DFT results

| formula | method | shortest adsorbate-surface Ta-Ta bond length [Å] | smallest bond length between Ta of the adsorbate and Al of the surface [Å] | smallest bond length between Cl of the adsorbate and Al of the surface [Å] | tantalum–carbon bond length in the adsorbate [Å] | carbon–hydrogen bond length in the adsorbate [Å] | maximum Ta–Cl bond distance in the adsorbate [Å] |
|---|---|---|---|---|---|---|---|
| adsorbed Ta(CH3)Cl4 on Al-terminated Al3Ta(110) | rev-vdW-DF2 | 3.01 | 3.10 | 2.33 | 2.27 | 1.10 | 2.51 |